Relaxed structures from a DFT study of these cases:
- tetrakis(dimethylamido)hafnium adsorbed on a full inhibitor layer of butanethiol (bound by BuSH + OH* → C4H9S* + H2O; 3.8 per nm²) on a disordered RuO2 layer on Ru(0001), with 3.8 OH per nm² (a model of ruthenium's native oxide)
- the reaction Hf(NMe2)4 → C8H23HfN4* + H* (by C-H scission; Hf(NMe2)4 = tetrakis(dimethylamido)hafnium) at a full inhibitor layer of butanethiol (bound by BuSH + OH* → C4H9S* + H2O; 3.8 per nm²) on a disordered RuO2 layer on Ru(0001), with 3.8 OH per nm² (a model of ruthenium's native oxide)
- the reaction [C4H9S]* + Hf(NMe2)4 → NMe2* + [C4H9S]Hf(NMe2)3 (Hf(NMe2)4 = tetrakis(dimethylamido)hafnium) at a full inhibitor layer of butanethiol (bound by BuSH + OH* → C4H9S* + H2O; 3.8 per nm²) on a disordered RuO2 layer on Ru(0001), with 3.8 OH per nm² (a model of ruthenium's native oxide)
- tetrakis(dimethylamido)hafnium adsorbed on a full inhibitor layer of butanethiol (bound by BuSH + OH* → C4H9S* + H2O; 3.8 per nm²), less one molecule per cell, on a disordered RuO2 layer on Ru(0001), with 3.8 OH per nm² (a model of ruthenium's native oxide)
- the reaction [C4H9S]* + Hf(NMe2)4 → NMe2* + [C4H9S]Hf(NMe2)3 (Hf(NMe2)4 = tetrakis(dimethylamido)hafnium) at a full inhibitor layer of butanethiol (bound by BuSH + OH* → C4H9S* + H2O; 3.8 per nm²), less one molecule per cell, on a disordered RuO2 layer on Ru(0001), with 3.8 OH per nm² (a model of ruthenium's native oxide)
- the reaction O-H* + Hf(NMe2)4 → O-Hf(NMe2)3* + HNMe2 (Hf(NMe2)4 = tetrakis(dimethylamido)hafnium) at a full inhibitor layer of butanethiol (bound by BuSH + OH* → C4H9S* + H2O; 3.8 per nm²), less one molecule per cell, on a disordered RuO2 layer on Ru(0001), with 3.8 OH per nm² (a model of ruthenium's native oxide)
- the reaction Hf(NMe2)4 → C8H23HfN4* + H* (by C-H scission; Hf(NMe2)4 = tetrakis(dimethylamido)hafnium) at a full inhibitor layer of butanethiol (bound by BuSH + OH* → C4H9S* + H2O; 3.8 per nm²), less one molecule per cell, on a disordered RuO2 layer on Ru(0001), with 3.8 OH per nm² (a model of ruthenium's native oxide)

They can include metastable forms and reference structures, such as a clean host or a free molecule. Learned potentials proposed many of the starting structures, and made any amorphous part.

A slab (C28H70HfN4O30Ru91S5, net moment 0.6 μB), relaxed in r2SCAN+rVV10 with the first 25 atoms held:
229
Lattice="13.485 0 0 -6.7425 11.6784 0 0 0 30" pbc="T T F"
Ru 1.348 0.779 6
Ru 4.045 0.779 6
Ru 6.742 0.779 6
Ru 9.439 0.779 6
Ru 12.136 0.779 6
Ru 0 3.114 6
Ru 2.697 3.114 6
Ru 5.394 3.114 6
Ru 8.091 3.114 6
Ru 10.788 3.114 6
Ru -1.349 5.45 6
Ru 1.348 5.45 6
Ru 4.045 5.45 6
Ru 6.742 5.45 6
Ru 9.439 5.45 6
Ru -2.697 7.786 6
Ru 0 7.786 6
Ru 2.697 7.786 6
Ru 5.394 7.786 6
Ru 8.091 7.786 6
Ru -4.046 10.121 6
Ru -1.349 10.121 6
Ru 1.348 10.121 6
Ru 4.045 10.121 6
Ru 6.742 10.121 6
Ru 5.387 1.573 8.045
Ru 1.338 3.897 8.031
Ru 4.027 3.898 8.037
Ru 6.742 3.863 8.041
Ru 9.422 3.858 8.045
Ru -2.677 6.225 8.017
Ru -0.023 6.246 8.037
Ru 2.717 6.239 8.043
Ru 5.398 6.238 8.045
Ru 8.095 6.253 8.027
Ru -4.044 8.559 8.044
Ru -1.351 8.566 8.043
Ru 1.347 8.566 8.038
Ru 6.742 8.556 8.015
Ru -5.369 10.925 8.046
Ru -2.71 10.911 8.046
Ru 0.014 1.546 8.061
Ru 8.096 1.536 8.081
Ru 2.689 1.564 8.088
Ru 10.781 1.552 8.082
Ru -1.375 3.894 8.059
Ru 4.072 8.594 8.087
Ru -0.008 10.897 8.058
Ru 2.702 10.888 8.083
Ru 5.38 10.909 8.053
Ru 6.774 5.413 10.04
Ru 9.428 5.421 10.016
Ru 1.33 5.517 10.033
Ru 6.812 10.159 10.016
Ru 6.705 0.748 10.142
Ru 12.167 0.843 10.142
Ru 5.389 3.12 10.113
Ru 10.719 3.061 10.123
Ru -0.034 3.171 10.069
Ru 4.074 5.47 10.105
Ru -2.701 7.728 10.08
Ru -0.035 7.794 10.113
Ru 2.755 7.792 10.108
Ru 8.148 7.805 10.13
Ru 1.24 10.02 10.135
Ru -3.964 10.076 10.116
Ru -1.323 10.115 10.121
Ru 1.34 0.814 10.188
Ru 9.447 0.788 10.185
Ru 4.047 0.858 10.201
Ru 8.089 3.018 10.165
Ru 2.594 3.146 10.168
Ru -1.313 5.458 10.186
Ru 5.414 7.72 10.183
Ru 4.225 10.093 10.285
O 2.542 10.716 11.431
O -0.75 4.236 11.727
O 9.391 5.218 11.907
O -2.805 9.767 11.869
O 6.851 5.226 11.969
O 1.106 5.937 12.028
O 6.61 0.316 12.054
O 12.143 1.196 12.069
O 2.158 3.35 12.119
O 2.902 7.933 12.102
O 4.171 1.387 12.189
O 7.965 2.703 12.169
O 4.02 5.399 12.21
O 5.533 7.563 12.19
O 8.376 7.644 12.192
Ru 6.834 8.989 12.221
O 5.103 10.046 12.168
O 1.388 0.968 12.253
Ru 4.051 3.407 12.364
Ru 6.582 11.41 12.413
Ru -3.821 11.504 12.434
Ru 6.153 2.1 12.545
Ru -3.066 7.917 12.64
Ru -2.273 5.382 12.713
Ru -0.376 7.331 12.664
Ru 1.572 9.272 12.665
Ru -0.926 10.278 12.816
O 10.669 3.438 12.885
O -5.345 10.255 12.941
Ru 0.731 4.388 13.196
Ru 8.131 5.875 13.252
Ru 5.673 5.979 13.276
Ru 2.556 6.349 13.26
O 9.991 1.116 13.528
O 5.485 3.842 13.508
O -1.51 8.524 13.635
O -0.674 5.687 13.81
O 1.155 7.717 13.841
Ru 11.686 2.012 13.857
Ru 9.024 2.698 13.908
O -3.492 6.44 13.867
O 0.599 10.312 13.865
O -0.201 2.979 13.997
H 3.859 10.691 14.226
O 8.266 4.338 14.294
H 4.315 7.832 14.251
S -2.491 11.36 14.325
O 4.189 6.885 14.41
O 6.944 6.686 14.524
S 12.708 0.021 14.693
S 7.12 1.551 14.699
H -3.518 9.246 14.848
S 2.293 4.666 14.862
H 5.051 9.534 14.88
C 4.609 10.528 15.005
H -2.826 5 15.356
C -3.13 10.081 15.441
H 2.036 10.204 15.727
S 10.499 2.641 15.815
H 6.595 3.599 15.837
H 2.637 1.62 15.92
H 5.279 2.412 15.921
H -1.1 9.517 15.887
H 7.366 9.477 15.862
H -3.988 10.536 15.947
C 6.36 2.548 16.015
H 1.103 6.424 15.961
H 0.309 2.355 16.212
C 10.82 4.384 16.237
H -2.634 7.568 16.198
C 1.578 5.505 16.313
H 2.914 8.829 16.378
C -2.055 9.612 16.414
C 4.014 10.694 16.394
H -1.608 4.451 16.514
H 8.016 7.95 16.485
C 2.716 9.899 16.528
H 10.539 0.073 16.573
H 6.293 8.27 16.605
H 0.808 4.837 16.707
C 7.283 8.747 16.671
H 3.444 6.405 16.846
C 2.653 1.528 17.018
C -2.423 8.263 17.02
H 8.87 4.607 17.121
H -1.916 10.362 17.203
H 4.744 10.388 17.154
H 3.447 0.824 17.289
C 0.348 2.087 17.276
C 2.69 5.771 17.322
H -0.408 7.547 17.285
C 6.874 2.057 17.361
H 7.97 2.11 17.372
H 2.938 2.518 17.413
C 9.914 4.82 17.381
H 6.616 0.998 17.484
N 1.375 1.097 17.537
H 9.985 5.909 17.455
H -0.639 1.714 17.563
H 3.19 4.825 17.564
H -3.351 8.364 17.596
H 0.539 3.012 17.846
C -1.307 7.701 17.886
H 1.058 9.64 17.907
C 2.036 10.126 17.872
N 7.484 9.379 17.954
H 1.88 11.195 18.044
H -1.58 6.74 18.329
H 6.561 3.916 18.4
H 1.671 7.355 18.369
H 5.222 2.79 18.531
C 6.316 2.856 18.534
C 2.187 6.421 18.61
H 10.047 3.127 18.712
C 10.27 4.199 18.727
H -1.049 8.38 18.703
H 2.635 9.741 18.7
Hf -5.645 11.189 18.787
H -2.13 4.277 18.88
H 0.357 5.273 18.896
H 8.114 7.622 18.974
C 7.36 8.421 19.04
H 6.369 7.943 19.054
H 3.058 6.702 19.212
C 1.274 5.522 19.434
H 5.016 10.045 19.629
H 1.776 4.582 19.685
H 8.462 4.857 19.732
H -3.406 9.108 19.803
H 4.126 11.566 19.775
N 12.969 0.056 19.914
C 6.866 2.352 19.862
H 7.955 2.443 19.892
C 9.545 4.877 19.881
H -2.02 10.202 19.927
N -3.906 11.146 19.867
H 6.623 1.297 20.009
H 9.846 5.926 19.961
H 7.493 8.908 20.021
H 4.344 0.928 20.121
H 2.695 1.556 20.104
C 5 11.008 20.145
H 12.121 1.962 20.264
C -3.06 10.042 20.252
C 3.311 0.713 20.436
H 0.396 1.894 20.393
H 0.98 6.005 20.368
C -0.523 1.333 20.597
H 6.461 2.91 20.708
H 9.759 4.394 20.836
H 4.832 10.816 21.216
H -3.034 9.903 21.345
H 3.3 0.701 21.536
H -0.609 1.22 21.688

A slab (C20H46O30Ru91S5, net moment 0.7 μB), relaxed in r2SCAN+rVV10 with the first 25 atoms held:
192
Lattice="13.485 0 0 -6.7425 11.6784 0 0 0 27.5" pbc="T T F"
Ru 1.348 0.779 6
Ru 4.045 0.779 6
Ru 6.742 0.779 6
Ru 9.439 0.779 6
Ru 12.136 0.779 6
Ru 0 3.114 6
Ru 2.697 3.114 6
Ru 5.394 3.114 6
Ru 8.091 3.114 6
Ru 10.788 3.114 6
Ru -1.349 5.45 6
Ru 1.348 5.45 6
Ru 4.045 5.45 6
Ru 6.742 5.45 6
Ru 9.439 5.45 6
Ru -2.697 7.786 6
Ru 0 7.786 6
Ru 2.697 7.786 6
Ru 5.394 7.786 6
Ru 8.091 7.786 6
Ru -4.046 10.121 6
Ru -1.349 10.121 6
Ru 1.348 10.121 6
Ru 4.045 10.121 6
Ru 6.742 10.121 6
Ru 5.388 1.573 8.043
Ru 1.338 3.897 8.03
Ru 4.028 3.898 8.037
Ru 6.743 3.864 8.041
Ru 9.422 3.858 8.045
Ru -2.677 6.225 8.018
Ru -0.023 6.246 8.037
Ru 2.717 6.239 8.043
Ru 5.398 6.238 8.046
Ru 8.094 6.252 8.027
Ru -4.044 8.559 8.043
Ru -1.35 8.567 8.043
Ru 1.347 8.566 8.038
Ru 6.741 8.556 8.015
Ru -5.37 10.924 8.046
Ru -2.709 10.911 8.046
Ru 0.013 1.545 8.061
Ru 8.096 1.536 8.082
Ru 2.689 1.564 8.087
Ru 10.782 1.551 8.082
Ru -1.375 3.895 8.058
Ru 4.072 8.594 8.088
Ru -0.008 10.896 8.058
Ru 2.702 10.888 8.083
Ru 5.379 10.91 8.053
Ru 6.774 5.414 10.042
Ru 9.428 5.421 10.017
Ru 1.33 5.517 10.032
Ru 6.812 10.161 10.016
Ru 6.705 0.749 10.143
Ru 12.168 0.844 10.148
Ru 5.389 3.12 10.11
Ru 10.719 3.06 10.122
Ru -0.034 3.171 10.068
Ru 4.074 5.471 10.107
Ru -2.701 7.728 10.078
Ru -0.035 7.793 10.112
Ru 2.755 7.792 10.109
Ru 8.148 7.806 10.13
Ru 1.24 10.02 10.137
Ru -3.966 10.077 10.114
Ru -1.323 10.114 10.123
Ru 1.339 0.815 10.186
Ru 9.447 0.787 10.185
Ru 4.047 0.859 10.2
Ru 8.09 3.018 10.167
Ru 2.595 3.145 10.164
Ru -1.313 5.459 10.188
Ru 5.413 7.72 10.184
Ru 4.224 10.093 10.286
O 2.541 10.715 11.434
O -0.756 4.231 11.726
O 9.39 5.216 11.909
O -2.797 9.77 11.866
O 6.853 5.235 11.972
O 1.109 5.933 12.028
O 6.611 0.315 12.055
O 12.141 1.201 12.078
O 2.161 3.349 12.114
O 2.897 7.928 12.104
O 1.385 0.974 12.249
O 4.172 1.389 12.186
O 7.969 2.702 12.171
O 4.022 5.402 12.214
O 5.53 7.566 12.191
O 8.378 7.648 12.191
Ru 6.832 8.991 12.219
O 5.101 10.048 12.17
Ru 4.056 3.409 12.359
Ru 6.579 11.414 12.409
Ru -3.826 11.507 12.422
Ru 6.157 2.1 12.541
Ru -3.062 7.918 12.636
Ru -2.275 5.38 12.714
Ru -0.372 7.326 12.66
Ru 1.571 9.269 12.669
Ru -0.924 10.281 12.82
O 10.669 3.44 12.908
O -5.346 10.259 12.927
Ru 0.732 4.38 13.188
Ru 8.133 5.882 13.255
Ru 5.674 5.987 13.281
Ru 2.555 6.346 13.268
O 5.49 3.843 13.499
O 9.998 1.123 13.558
O -1.505 8.523 13.63
O -0.671 5.682 13.804
O 1.152 7.714 13.845
Ru 11.696 2.016 13.875
Ru 9.018 2.701 13.919
O -3.488 6.444 13.864
O 0.598 10.311 13.868
O -0.197 2.982 14.006
H 3.933 10.614 14.214
O 8.261 4.344 14.295
H 4.31 7.831 14.277
S -2.515 11.353 14.326
O 4.186 6.88 14.416
O 6.949 6.702 14.526
S 12.736 0.029 14.707
S 7.11 1.558 14.705
S 2.297 4.639 14.848
H -3.522 9.216 14.798
H 5.134 9.525 14.966
C 4.657 10.511 15.027
H -2.807 5.002 15.359
C -3.168 10.053 15.41
H 2.055 10.122 15.699
H 5.23 2.444 15.835
S 10.492 2.647 15.828
H 6.558 3.617 15.806
H -1.155 9.463 15.891
H -4.046 10.485 15.897
C 6.306 2.57 15.982
H 0.978 6.271 15.997
H -2.681 7.546 16.238
C 10.772 4.395 16.255
C 1.522 5.379 16.319
H 2.981 8.808 16.411
C -2.112 9.593 16.406
C 3.999 10.72 16.381
H 10.467 0.094 16.491
C 2.736 9.873 16.519
H -1.682 4.47 16.613
H 0.805 4.638 16.682
H 3.348 6.345 16.878
H 8.759 4.615 16.983
C -2.515 8.27 17.044
H -1.962 10.364 17.17
H 4.708 10.493 17.185
C 9.778 4.837 17.321
C 2.607 5.689 17.343
C 6.733 2.095 17.361
H 9.835 5.928 17.387
H 6.498 1.03 17.47
H 7.822 2.184 17.461
H -0.518 7.569 17.458
H 3.13 4.761 17.601
H -3.473 8.385 17.566
C 2.032 10.121 17.846
H 1.081 9.586 17.898
C -1.453 7.742 17.996
H 1.819 11.186 17.971
H 4.961 2.816 18.344
H 6.297 3.949 18.361
H 1.572 7.282 18.354
C 6.048 2.887 18.47
H -1.754 6.797 18.454
C 2.06 6.338 18.613
H 9.828 3.163 18.684
C 10.029 4.24 18.701
H 2.645 9.802 18.693
H 0.195 5.229 18.808
H -1.248 8.451 18.802
H -2.392 4.344 18.947
H 2.907 6.601 19.254
C 1.094 5.451 19.388
H 8.125 4.85 19.545
H 1.562 4.498 19.651
C 9.19 4.917 19.776
C 6.443 2.39 19.853
H 9.442 5.978 19.851
H 6.142 1.349 19.992
H 7.526 2.44 19.991
H 0.771 5.932 20.313
H 5.979 2.982 20.644
H 9.348 4.465 20.757

A slab (C20H46O30Ru91S5, net moment 3.1 μB), relaxed in r2SCAN+rVV10 with the first 25 atoms held:
192
Lattice="13.485 0 0 -6.7425 11.6784 0 0 0 27.5" pbc="T T F"
Ru 1.348 0.779 6
Ru 4.045 0.779 6
Ru 6.742 0.779 6
Ru 9.439 0.779 6
Ru 12.136 0.779 6
Ru 0 3.114 6
Ru 2.697 3.114 6
Ru 5.394 3.114 6
Ru 8.091 3.114 6
Ru 10.788 3.114 6
Ru -1.349 5.45 6
Ru 1.348 5.45 6
Ru 4.045 5.45 6
Ru 6.742 5.45 6
Ru 9.439 5.45 6
Ru -2.697 7.786 6
Ru 0 7.786 6
Ru 2.697 7.786 6
Ru 5.394 7.786 6
Ru 8.091 7.786 6
Ru -4.046 10.121 6
Ru -1.349 10.121 6
Ru 1.348 10.121 6
Ru 4.045 10.121 6
Ru 6.742 10.121 6
Ru 5.389 1.56 8.035
Ru 1.344 3.9 8.03
Ru 6.74 3.87 8.038
Ru 9.421 3.874 8.025
Ru -2.673 6.228 8.013
Ru -0.017 6.245 8.034
Ru 2.72 6.238 8.049
Ru 5.394 6.231 8.046
Ru 8.086 6.251 8.024
Ru -4.047 8.55 8.04
Ru -1.344 8.572 8.047
Ru 1.352 8.568 8.034
Ru 6.744 8.561 8.022
Ru -5.371 10.921 8.04
Ru -2.707 10.891 8.041
Ru 0.005 1.541 8.064
Ru 8.092 1.537 8.084
Ru 10.778 1.529 8.089
Ru 2.682 1.565 8.077
Ru -1.361 3.895 8.054
Ru 4.043 3.897 8.057
Ru 4.071 8.593 8.083
Ru -0.012 10.901 8.072
Ru 2.712 10.888 8.098
Ru 5.387 10.915 8.064
Ru 6.767 5.404 10.046
Ru 9.433 5.433 9.995
Ru 1.338 5.52 10.038
Ru 6.828 10.211 10.039
Ru 6.668 0.764 10.145
Ru 4.048 0.869 10.147
Ru 8.116 3.04 10.13
Ru 5.372 3.094 10.108
Ru 10.739 3.091 10.071
Ru -0.026 3.175 10.069
Ru 4.085 5.475 10.134
Ru -2.696 7.729 10.078
Ru -0.017 7.794 10.116
Ru 2.761 7.793 10.107
Ru 8.158 7.78 10.14
Ru 1.243 10.026 10.141
Ru -3.986 10.052 10.11
Ru 1.315 0.828 10.182
Ru 12.171 0.839 10.188
Ru 9.41 0.855 10.248
Ru 2.604 3.161 10.152
Ru -1.299 5.447 10.184
Ru 5.41 7.709 10.166
Ru -1.317 10.121 10.166
Ru 4.243 10.072 10.283
O 2.58 10.731 11.406
O -0.671 4.22 11.734
O -2.775 9.814 11.841
O 8.818 2.141 11.885
O 9.459 5.103 11.88
O 4.041 1.354 12.044
O 6.788 5.114 11.997
O 1.185 5.957 12.044
O 6.516 0.603 12.107
O 12.069 1.169 12.149
O 2.219 3.407 12.105
O 5.552 7.501 12.149
O 2.95 7.938 12.083
O 1.345 0.989 12.227
O 8.408 7.611 12.196
Ru 6.836 8.952 12.22
O 5.095 10 12.202
O 4.106 5.316 12.303
Ru 4.111 3.285 12.352
Ru 6.546 11.393 12.407
Ru -3.867 11.511 12.366
Ru -0.286 7.373 12.635
Ru -3.019 7.939 12.635
Ru 1.638 9.314 12.644
Ru -2.207 5.399 12.685
Ru -0.86 10.451 12.814
Ru 7.058 2.33 12.903
O -5.356 10.238 12.881
O 10.882 3.562 13.239
Ru 0.818 4.412 13.202
Ru 8.175 5.791 13.172
Ru 5.732 6.032 13.328
Ru 2.634 6.379 13.287
O -1.427 8.609 13.537
O 5.478 3.167 13.574
O 8.08 3.934 13.822
O -0.607 5.738 13.768
O -3.44 6.408 13.816
O 1.231 7.776 13.81
O 0.684 10.426 13.805
Ru 11.824 1.995 14.032
Ru 9.417 2.493 14.021
O -0.022 2.945 14.042
O 10.28 0.803 14.132
H 4.371 7.924 14.28
S -2.503 11.378 14.283
O 4.268 6.973 14.44
H 4.411 10.332 14.397
O 7.13 6.63 14.527
H -3.797 9.391 14.72
S 13.044 0.053 14.774
S 2.411 4.655 14.854
S 7.508 1.449 14.981
C 5.12 10.418 15.223
H 5.724 9.502 15.274
C -3.153 10.035 15.331
H -2.05 4.931 15.358
H 6.846 3.627 15.743
H -2.301 9.441 15.667
H 4.808 2.123 15.813
H 0.033 6.331 15.753
H 2.595 9.678 15.88
S 10.686 2.739 15.992
H 8.927 5.04 15.95
H -4.668 11.351 16.107
C 6.854 2.636 16.2
H 1.447 7.262 16.182
C -2.496 4.516 16.258
C 1.669 5.141 16.454
H -3.56 6.336 16.546
C 0.838 6.407 16.486
C -3.946 10.621 16.487
C 4.388 10.667 16.529
H 3.943 11.665 16.503
H 8.118 9.011 16.568
C 5.476 2.206 16.674
H 1.074 4.266 16.741
C 9.727 5.264 16.663
C 3.28 9.639 16.738
H 3.707 8.629 16.753
H 7.577 2.635 17.023
H 5.538 1.207 17.122
H -1.743 4.547 17.053
H 2.519 5.199 17.14
H 4.752 4.157 17.191
H -1.635 7.469 17.166
H -3.269 11.163 17.158
C -4.69 9.534 17.256
H 2.844 2.494 17.382
H -0.388 8.687 17.403
H 5.087 10.644 17.371
H -3.976 8.782 17.611
C 4.877 3.183 17.678
H 7.168 5.439 17.692
C -0.808 7.766 17.817
C 0.242 6.662 17.869
C 2.503 9.902 18.02
H 2.034 10.889 17.99
C 9.251 4.985 18.082
H -6.16 10.885 18.087
C 3.539 2.681 18.205
H 9.108 3.907 18.22
H 1.716 9.163 18.172
H -0.216 5.742 18.253
H 8.096 6.805 18.291
C 7.957 5.726 18.392
C -5.472 10.108 18.429
H 5.572 3.34 18.511
H 1.036 6.921 18.578
H 3.664 1.739 18.746
H 10.033 5.28 18.791
H -1.215 7.992 18.804
H 3.073 3.396 18.886
H 7.429 9.34 18.939
H 3.161 9.873 18.892
H -4.801 10.563 19.162
H 7.604 5.523 19.405
